Computed values

Within transition-state theory with Eckart tunneling on ωB97M-V//ωB97X-D3(BJ), the gas-phase silylation reaction AlH(CH3)2 + Si2Cl6 → Al(SiCl3)(CH3)2 + SiHCl3 (remark: not checked against measurements; a far lower saddle may exist) is found to have a log10 of the rate constant in cm³ molecule⁻¹ s⁻¹ (100 °C, high-pressure limit) of -23.8, a log10 of the rate constant in cm³ molecule⁻¹ s⁻¹ (200 °C, high-pressure limit) of -21.9, a log10 of the rate constant in cm³ molecule⁻¹ s⁻¹ (300 °C, high-pressure limit) of -20.7 and a log10 of the rate constant in cm³ molecule⁻¹ s⁻¹ (400 °C, high-pressure limit) of -19.8.

Within transition-state theory with Eckart tunneling on r2SCAN-D4//ωB97X-D3(BJ), the gas-phase oxidative addition Rh(C2H4)(acac) + SiH2Cl2 → Rh(SiH2Cl)(C2H4)(acac)Cl (acac: acetylacetonate) (remark: the same calculation in ωB97M-V missed its lab check on rates; in ωB97M-V at 300 °C it's limited by collisions, so only an upper bound; overstated, as the saddle lies below the reactants; may be far slower at low pressure) is found to have a log10 of the rate constant in cm³ molecule⁻¹ s⁻¹ (100 °C, high-pressure limit) of -9.6, a log10 of the rate constant in cm³ molecule⁻¹ s⁻¹ (200 °C, high-pressure limit) of -9.5, a log10 of the rate constant in cm³ molecule⁻¹ s⁻¹ (300 °C, high-pressure limit) of -9.5 and a log10 of the rate constant in cm³ molecule⁻¹ s⁻¹ (400 °C, high-pressure limit) of -9.5.

Within transition-state theory with Eckart tunneling on PW6B95-D3(BJ)//ωB97X-D3(BJ), the abstraction AlH(CH3)2(g) + NH2(g) → AlH(CH2)(CH3)(g) + NH3(g) (remark: overstated, as the saddle lies below the reactants) is found to have a log10 of the rate constant in cm³ molecule⁻¹ s⁻¹ (100 °C, high-pressure limit) of -9.6, a log10 of the rate constant in cm³ molecule⁻¹ s⁻¹ (200 °C, high-pressure limit) of -10.2, a log10 of the rate constant in cm³ molecule⁻¹ s⁻¹ (300 °C, high-pressure limit) of -10.6 and a log10 of the rate constant in cm³ molecule⁻¹ s⁻¹ (400 °C, high-pressure limit) of -10.9.

the vapor-phase abstraction reaction of MoO2Cl2 with hydrogen atoms producing MoO2Cl and HCl was studied in transition-state theory with Eckart tunneling on ωB97M-V//ωB97X-D3(BJ) (remark: not checked against measurements; a lower saddle may exist), where its log10 of the rate constant in cm³ molecule⁻¹ s⁻¹ (100 °C, high-pressure limit) equals -13.4, its log10 of the rate constant in cm³ molecule⁻¹ s⁻¹ (200 °C, high-pressure limit) equals -12.8, its log10 of the rate constant in cm³ molecule⁻¹ s⁻¹ (300 °C, high-pressure limit) equals -12.4 and its log10 of the rate constant in cm³ molecule⁻¹ s⁻¹ (400 °C, high-pressure limit) equals -12.1.

the gas-phase silylation reaction RhCl(CO)2 + SiH4 → Rh(SiH3)(CO)2 + HCl was studied in transition-state theory with Eckart tunneling on CCSD(T)//ωB97X-D3(BJ) (remark: not checked against measurements; its basis overbinds saddles with such heavy atoms, so the barrier is probably too low), where its log10 of the rate constant in cm³ molecule⁻¹ s⁻¹ (100 °C, high-pressure limit) equals -14.5, its log10 of the rate constant in cm³ molecule⁻¹ s⁻¹ (200 °C, high-pressure limit) equals -14.2, its log10 of the rate constant in cm³ molecule⁻¹ s⁻¹ (300 °C, high-pressure limit) equals -13.9 and its log10 of the rate constant in cm³ molecule⁻¹ s⁻¹ (400 °C, high-pressure limit) equals -13.7.

the abstraction TiBr4(g) + CH3(g) → TiBr3(g) + CH3Br(g) was studied in transition-state theory with Eckart tunneling on r2SCAN-D4//ωB97X-D3(BJ) (remark: not checked against measurements), where its log10 of the rate constant in cm³ molecule⁻¹ s⁻¹ (100 °C, high-pressure limit) equals -16.0, its log10 of the rate constant in cm³ molecule⁻¹ s⁻¹ (200 °C, high-pressure limit) equals -14.4, its log10 of the rate constant in cm³ molecule⁻¹ s⁻¹ (300 °C, high-pressure limit) equals -13.6 and its log10 of the rate constant in cm³ molecule⁻¹ s⁻¹ (400 °C, high-pressure limit) equals -13.2.

the gas-phase ligand exchange WH2Cp2 + AlCl3 → WHCp2Cl + AlHCl2 was studied in transition-state theory with Eckart tunneling on PBE0-D3(BJ)//ωB97X-D3(BJ) (remark: not checked against measurements; the pair may be trapped as a complex), where its log10 of the rate constant in cm³ molecule⁻¹ s⁻¹ (100 °C, high-pressure limit) equals -20.4, its log10 of the rate constant in cm³ molecule⁻¹ s⁻¹ (200 °C, high-pressure limit) equals -19.0, its log10 of the rate constant in cm³ molecule⁻¹ s⁻¹ (300 °C, high-pressure limit) equals -18.3 and its log10 of the rate constant in cm³ molecule⁻¹ s⁻¹ (400 °C, high-pressure limit) equals -17.9.

Within transition-state theory with Eckart tunneling on ωB97M-V//ωB97X-D3(BJ), the gas-phase insertion TiCl4 + SiCl2 → Ti(SiCl3)Cl3 (remark: this method missed its lab check on rates; a lower saddle may exist; overstated, as the saddle lies below the reactants; may be far slower at low pressure) is found to have a log10 of the rate constant in cm³ molecule⁻¹ s⁻¹ (100 °C, high-pressure limit) of -13.0, a log10 of the rate constant in cm³ molecule⁻¹ s⁻¹ (200 °C, high-pressure limit) of -13.2, a log10 of the rate constant in cm³ molecule⁻¹ s⁻¹ (300 °C, high-pressure limit) of -13.4 and a log10 of the rate constant in cm³ molecule⁻¹ s⁻¹ (400 °C, high-pressure limit) of -13.5.

the gas-phase silylation reaction MoOCl3 + SiH4 → MoO(SiH3)Cl2 + HCl was studied in transition-state theory with Eckart tunneling on CCSD(T)//ωB97X-D3(BJ) (remark: not checked against measurements; its basis overbinds saddles with such heavy atoms, so the barrier is probably too low), where its log10 of the rate constant in cm³ molecule⁻¹ s⁻¹ (100 °C, high-pressure limit) equals -28.7, its log10 of the rate constant in cm³ molecule⁻¹ s⁻¹ (200 °C, high-pressure limit) equals -25.4, its log10 of the rate constant in cm³ molecule⁻¹ s⁻¹ (300 °C, high-pressure limit) equals -23.2 and its log10 of the rate constant in cm³ molecule⁻¹ s⁻¹ (400 °C, high-pressure limit) equals -21.6.

the gas-phase oxidative addition RhCl(PF3)2 + NH3 → RhH(NH2)Cl(PF3)2 was studied in transition-state theory with Eckart tunneling on r2SCAN-D4//ωB97X-D3(BJ) (remark: the same calculation in ωB97M-V missed its lab check on rates; may be far slower at low pressure; the pair may be trapped as a complex), where its log10 of the rate constant in cm³ molecule⁻¹ s⁻¹ (100 °C, high-pressure limit) equals -17.5, its log10 of the rate constant in cm³ molecule⁻¹ s⁻¹ (200 °C, high-pressure limit) equals -16.7, its log10 of the rate constant in cm³ molecule⁻¹ s⁻¹ (300 °C, high-pressure limit) equals -16.1 and its log10 of the rate constant in cm³ molecule⁻¹ s⁻¹ (400 °C, high-pressure limit) equals -15.7.

the gas-phase oxidative addition Ir(acac) + SiH2Cl2 → Ir(SiH2Cl)(acac)Cl (acac: acetylacetonate) was studied in transition-state theory with Eckart tunneling on ωB97M-V//ωB97X-D3(BJ) (remark: this method missed its lab check on rates; in ωB97M-V at 300 °C it's limited by collisions, so only an upper bound; overstated, as the saddle lies below the reactants; may be far slower at low pressure), where its log10 of the rate constant in cm³ molecule⁻¹ s⁻¹ (100 °C, high-pressure limit) equals -9.6, its log10 of the rate constant in cm³ molecule⁻¹ s⁻¹ (200 °C, high-pressure limit) equals -9.5, its log10 of the rate constant in cm³ molecule⁻¹ s⁻¹ (300 °C, high-pressure limit) equals -9.5 and its log10 of the rate constant in cm³ molecule⁻¹ s⁻¹ (400 °C, high-pressure limit) equals -9.5.

Within transition-state theory with Eckart tunneling on PW6B95-D3(BJ)//ωB97X-D3(BJ), Co(CO)3 + CH3CH2I → Co(C2H5)I(CO)3 (gas phase, oxidative addition) (remark: the same calculation in ωB97M-V missed its lab check on rates; may be far slower at low pressure; backside and radical paths weren't searched) is found to have a log10 of the rate constant in cm³ molecule⁻¹ s⁻¹ (100 °C, high-pressure limit) of -22.6, a log10 of the rate constant in cm³ molecule⁻¹ s⁻¹ (200 °C, high-pressure limit) of -20.9, a log10 of the rate constant in cm³ molecule⁻¹ s⁻¹ (300 °C, high-pressure limit) of -19.8 and a log10 of the rate constant in cm³ molecule⁻¹ s⁻¹ (400 °C, high-pressure limit) of -19.0.